First-principles data

reaction Ru(acac)3(g) + Al(CH3)3(g) + 1/2 H2(g) → RuAl(s) + Hacac(g) + 1/2 CH3CHCHC(CH3)O(g) + 3/2 CH3CCC(CH3)O(g) + 3/2 HCHO(g) + 3/2 CH4(g) + 1/2 H2O(g), Hacac: acetylacetone (enol), acac: acetylacetonate | optB88-vdW//rev-vdW-DF2 (remark: this method missed its lab check, putting depositions too far uphill) | E$_{elec}$(products) − E$_{elec}$(reactants) 2.74 eV | Gibbs reaction energy at 200 °C, all gases at 1 bar each -0.58 eV | Gibbs reaction energy at 300 °C, all gases at 1 bar each -1.23 eV | Gibbs reaction energy at 400 °C, all gases at 1 bar each -1.87 eV
silicon dangling bond with two Si neighbors and one O neighbor, near the interface between Si(001) and Al$_2$O$_3$, 0.6 Å into the Si from interface 2, the lower (001) face of Si against Al2O3, total charge +1, reaction: Si-H + H in a bond of the channel → bare Si + H2 | DFT-HSE06 (remark: one path at one site in one model; this method missed its lab check) | forward barrier height 1.00 eV | reverse energy barrier 0.86 eV | reaction energy ΔE$_r$ (E$_{FS}$ − E$_{IS}$) 0.14 eV
monoclinic gallium(III) oxide, P replacing O (P$_\text{O}$), 3-fold O site (bonded to 2 tetrahedral Ga), q = -1, off-site P, without phonon–carrier scattering, defect density 1e20 cm⁻³ | PBEsol (partly with r²SCAN force constants) + T-matrix and Boltzmann transport (remark: the same calculation in r2SCAN missed its lab check on dopants that give free carriers; the defect's scattering is probably a little low) | average rate of phonon scattering by defects at 1.5 THz 9.7 ns⁻¹ | average rate of phonon scattering by defects at 2 THz 68 ns⁻¹ | average rate of phonon scattering by defects at 3 THz 100 ns⁻¹ | average rate of phonon scattering by defects at 4 THz 100 ns⁻¹ | average rate of phonon scattering by defects at 6 THz 96 ns⁻¹
rearranged form of fluorinated rutile TiO2(110), with terminal F and bridging F, after adsorbing 1.7 HF per nm², reaction HF(g) → HF(surface, split or whole), 1.15 nm² cell | rev-vdW-DF2//r²SCAN+rVV10 (remark: not checked against measurements; a rebuilt layer, which a real surface needn't reach; sensitive to the slab's thickness) | average reaction energy from zero to this coverage -0.84 eV | average ΔE of reaction over the coverage range from 0.9 per nm² to the present coverage -0.84 eV
gas-phase reaction Sc(acac)3 → Sc(CH3C(O)CHC(CH2)O)(acac) + Hacac, Hacac: acetylacetone (enol), acac: acetylacetonate | optB88-vdW//PBE0-D3(BJ) (remark: not checked against measurements) | enthalpy of reaction at 298 K 270.5 kJ mol⁻¹
polar o-phase of HfO$_2$ (Pca2₁), (111)-oriented film under +1% epitaxial (biaxial) strain, coherent switching in which polar and spacer layers interchange | DFT-r2SCAN (remark: the same calculation in r2SCAN+rVV10 missed its lab check; real films switch at far lower fields) | ideal coercive field from the steepest point of the switching energy profile, forward 13.1 MV/cm | E$_c$ (intrinsic, max. path slope, backward) 13.2 MV/cm
junction of (111)-oriented fcc rhodium with (0001)-oriented C40-phase TaSi$_2$, bottom-up layer order, 3:1 surface-cell ratio, up to 1.3% applied strain, close-packed rows parallel | PBEsol + Landauer transport (remark: the same calculation in r2SCAN missed its lab check on sharp joins of pure metals; an idealized interface) | specific resistance 2.31 fΩ m² | ⟨R⟩ for electrons impinging from the bottom Rh lead 88.3 % | mean backscattering probability for electrons from the upper TaSi$_2$ 28.4 % | Landauer conductance divided by cross-sectional area 0.2530 ×10¹⁵ S/m²
CCCC* dissociation to 2 C2* on CsCl-type RuSi(110) with Ru/Si termination | r²SCAN+rVV10//rev-vdW-DF2 (remark: the same calculation in rev-vdW-DF2 missed its lab check; the surface itself rearranges) | reaction barrier measured from the adsorbed reactant 1.33 eV
gas-phase protolysis Rh(C2H4)2(acac) + HCl → Rh(C2H4)2Cl + Hacac, Hacac: acetylacetone (enol), acac: acetylacetonate | PW6B95-D3(BJ)//ωB97X-D3(BJ) (remark: the same calculation in ωB97M-V missed its lab check on transition metals' reaction enthalpies) | ΔH$_{rxn}$ at 298 K 49.5 kJ mol⁻¹
gaseous [InH2(NEtMe)]2 | PBE0-D3(BJ) | dipole moment 0.33 D | energy of the highest occupied molecular orbital -6.80 eV | calculated HOMO/LUMO gap, ΔE$_H$-L 6.45 eV | zero-point vibrational correction 648.3 kJ mol⁻¹ | standard entropy S° at 298 K 539 J/(mol K) | ω of the strongest IR band (harmonic) 1810 cm-1
bare W(110), N atom (in C5H15N2Si; bonded to 2 C and Si, and to W of the surface) of reacted SiMe2(NMe2)2 (split into C5H15N2Si (on W) and CH3 (on W)), coverage 0.88 per nm² | r²SCAN+rVV10 (remark: other products may be lower) | N-C bond length (min) 1.47 Å | longest N-C bond distance 1.48 Å | N–Si bond length 1.87 Å | N(adsorbate)-W(surface) bond distance 2.26 Å | height h above the top non-H atom of the adsorbate-free slab 2.4 Å
an isolated pair of neutral Mn and Ta atoms, lowest electronic state found, relative to the separate atoms | scalar-relativistic r²SCAN (remark: not checked against measurements) | interaction energy at a separation of 0.7 Å 661.1 eV | interaction energy at a separation of 0.8 Å 365.1 eV | interaction energy at a separation of 0.9 Å 206.1 eV
oxygen vacancy (V_O) close to the interface between amorphous HfO$_2$ and amorphous In$_2$O$_3$, site with 1 Hf and 3 In neighbors in amorphous In$_2$O$_3$, 1.3 Å away from interface 1 | DFT-HSE06 (remark: one site in one model) | net magnetic moment (spin only) in charge state +2 0.00 Bohr magnetons | shortest In-In distance across the vacancy in charge state +2 3.30 Å
thermal ALD of Rh on Rh(111) using Rh(acac)3 and H$_2$O, doses: 10 Pa for 2 s then 100 Pa for 10 s, with 5 s purges, acac: acetylacetonate | a mean-field microkinetic model on r²SCAN+rVV10//rev-vdW-DF2 (worse than guessing on published processes) (remark: this model missed its lab check; the model has no sink for the precursor's carbon, so any that stays limits growth; the slab's lower magnetic state isn't used; no growth of Rh, with solid C favoured; that may be false, as this functional puts deposition too far uphill) | net number of Rh atoms deposited per unit area per cycle at 100 °C 0.00 atoms/nm² | net number of Rh atoms deposited per unit area per cycle at 200 °C 0.014 atoms/nm²
amorphous SiO2 of ordinary density, built by bond switching, one NH3 molecule, at one cell's bottleneck, in a ring of 7 Si and 7 O atoms, centred 1.94 Å from the nearest atom of the undisturbed glass, closest contact H to O 1.79 Å | r²SCAN+rVV10 (remark: the glass is a bond-switching model) | length of the diffusive jump over the energy barrier 2.9 Å | maximum net displacement of a glass atom in the jump over the barrier 0.5 Å | migration energy E$_m$ for that individual jump from its shallower side, computed with coarser settings 0.05 eV | activation energy for that single hop out of the deeper well (coarser computational settings) 0.42 eV
gas-phase ligand exchange MoCp(CO)2(NO) + AlH3 → MoH(CO)2(NO) + AlH2Cp | CCSD(T)//ωB97X-D3(BJ) (remark: not checked against measurements) | ΔH$_{rxn}$ at 298 K 256.0 kJ mol⁻¹
OH-terminated amorphous Ta$_2$O$_5$ (4.7 OH nm⁻²), full inhibitor layer of pyridine (bound by pyridine → pyridine*), inhibitor coverage 1.6 nm⁻² (molecules), 1.27 nm² cell | rev-vdW-DF2//r²SCAN+rVV10 (remark: r2SCAN+rVV10 missed its lab check on layers' densities and losses; one more molecule would fit; one patch of a glass that a learned potential made; the slab has a lower form) | mean per-molecule reaction energy (ΔE) -1.28 eV | reaction energy for refilling the vacancy left by the most weakly bound molecule -1.16 eV
Cr(CO)$_6$/monolayer MoS$_2$, freestanding, undissociated, 0.72 molecules/nm² | r²SCAN+rVV10 | net Bader charge of the adsorbate -0.02 e | vacuum energy level shift on adsorption -0.02 eV
gas-phase reaction PdCl2(cod) → PdCl2 + cod, cod: 1,5-cyclooctadiene | a collision-limit estimate on ωB97M(2)//PBE0-D3(BJ) (remark: not checked against measurements; spin-orbit coupling is treated only roughly) | upper bound on log10(k∞/s⁻¹) at 200 °C -13.9 | upper bound on log10(k∞/s⁻¹) at 300 °C -8.1 | upper bound on log10(k∞/s⁻¹) at 400 °C -4.0
unsupported 3-cation-layer ZrO$_2$ (210) slab cleaved from the antipolar Pbca phase, indexing cell: 10.1 × 5.3 × 5.1 Å, adsorbates: none | r²SCAN+rVV10 (remark: not checked against measurements; it may have no barrier to the lower form; only metastable) | diagonal component of the surface stress tensor along the 5.08 Å cell edge (tension positive) -1.55 N/m | surface stress f$_⊥$ (perpendicular to the 5.08 Å cell edge, positive for tension) 2.87 N/m | magnitude of the surface stress f$_{xy}$ (x along the 5.08 Å cell edge) 0.08 N/m
amorphous InZnO_x (In/Zn = 1/3), O atom (bonded to 3 In and 1 Zn at 1.98 to 2.31 Å), sample 2, generated by quenching, no defect introduced | DFT-r2SCAN (remark: such values missed their lab check; a learned potential made the glass; the sign means little, as η is near 1) | NQCC C_Q for ¹⁷O 1.61 MHz | electric field gradient asymmetry parameter 0.90
Chevrel-phase lanthanum molybdenum sulfide, r²SCAN geometry | PBEsol + Boltzmann transport with a constant mean free path (remark: the same calculation in r2SCAN missed its lab check; so anisotropic that a polycrystal's value can lie far from the mean) | ordinary R$_H$ at 295 K (H ∥ a, low-field limit, negative if electron-like) 7.52 ×10⁻¹⁰ m³/C | low-field ordinary Hall coefficient R$_H$ at 295 K for B ∥ c 30.3 ×10⁻¹⁰ m³/C | directional mean of the ordinary Hall coefficient for ω$_{cτ}$ ≪ 1 at 295 K (R$_H$ < 0 for electrons) 15.1 ×10⁻¹⁰ m³/C
the second transition state in the aqueous cleavage of the Si-N bond of Si(NH2)3-NHSiH3 (a cluster model of silicon nitride) by water (helped by acetic acid), 3 further explicit waters, etchant at 1 mol/L, associative path; at this point: H transfer | ωB97M-V/SMD//B3LYP-D4 | WBI(Si–N_leaving) 0.71 | intrinsic atomic orbital (IAO) charge on the Si center 1.71 e | intrinsic atomic orbital (IAO) charge of the departing nitrogen -1.17 e
Hf adatom on free-standing monolayer h-BN | rev-vdW-DF2 (remark: not checked against measurements) | binding energy of the free neutral atom to the sheet (positive if bound) 0.80 eV
gas-phase reaction Al(OEt)3 → Al(OEt)2 + OEt | a collision-limit estimate on ωB97M(2)//PBE0-D3(BJ) (remark: not checked against measurements) | upper bound on log10(k∞/s⁻¹) at 200 °C -31.6 | upper bound on log10(k∞/s⁻¹) at 300 °C -22.4 | upper bound on log10(k∞/s⁻¹) at 400 °C -15.9
amorphous 2:2:1 indium-gallium-zinc oxide, In atom (bonded to 6 O; 3.67 Å from the defect) at interstitial H (charge -1; as a hydroxyl; nearest metals Zn at 2.5 Å, In at 2.7 Å, In at 2.8 Å, Ga at 2.9 Å and Zn at 2.9 Å) | DFT-r2SCAN (remark: not checked against measurements; a learned potential made the glass; it may ionize in a larger cell; metals trap two of the electrons, and in HSE06 such forms are almost never as stable as charge +1; includes a lasting rearrangement of the glass; without the cell's charged background, about 0.2 eV higher per unit of positive charge; with the core hole its sign may differ) | initial-state In 1s core-level shift (CLS) from the mean In binding energy in the defect-free film 0.39 eV | initial-state In 1s core-level shift (CLS) from the same atom's binding energy in the pristine structure 0.21 eV
α-aluminum oxide [#167], interstitial N atom (N$_\text{i}$), most stable geometry for each charge state | DD-r²SCAN (remark: not checked against measurements) | V$_{rel}$ (q = 0) 9.3 Å³
aqueous conversion of [Al(C4H2O4)(H2O)4]⁺ (octahedral, singlet, ligand bound by 2 carboxyl O) to [Al(C4H3O4)(OH)(H2O)4]⁺ (octahedral, singlet, ligand bound by 1 carboxyl O, protonated at carboxyl O), balanced by liquid water; ligand, in any protonation state: maleate | LC-ωPBE-D3(BJ)/SMD//B3LYP-D4 with no outer waters (remark: not checked against measurements) | standard Gibbs energy change at 25 °C 19.1 kJ mol⁻¹
silicon carbide [#186], interstitial lithium atom at a (0001) triple Shockley fault (3SSF) with (5,3) stacking, 4H polytype, Zhdanov symbol read towards the Si-terminated face, charge state q = +1 | HSE06 on r²SCAN geometries (VASP) (remark: not checked against measurements; uncertain by about 0.01 eV from the potential step across the fault) | ΔE$_{seg}$ (most stable site in or adjacent to the polar fault vs. the side where the guest is lower in energy, < 0 if bound) 0.063 eV
melt-quenched amorphous InGaZnO$_4$ (quench rate 3 K/ps), O atom (neighbours Zn at 1.88 Å (which has 4 O), Ga at 1.93 Å (5 O), Zn at 1.93 Å (4 O)), sample 3, generated by quenching, no defect introduced | LAK ΔSCF on r²SCAN geometries (remark: not checked against measurements; a learned potential made the glass) | ΔBE(O 1s) relative to the O mean in the defect-free film -0.45 eV
Ru(dmbd)(CO)3 adsorbed on Ru(0001) precovered with 7.5 H per nm², 1.59 nm² cell, dmbd: 2,3-dimethylbutadiene | rev-vdW-DF2 (remark: this method missed its lab check on clean surfaces; a ligand is bound by another atom than usual; an adsorbed state may be short-lived) | coverage-induced change in adsorption energy from the clean surface (positive if weaker) 0.27 eV
gas-phase dissociative ionization e⁻ + ZrCpH → ZrCp + H⁺ + 2 e⁻ | PBE0-D3(BJ)//ωB97X-D3(BJ) (remark: not checked against measurements; a ground state's spin is unsure) | reaction threshold energy from thermochemistry at 0 K 16.63 eV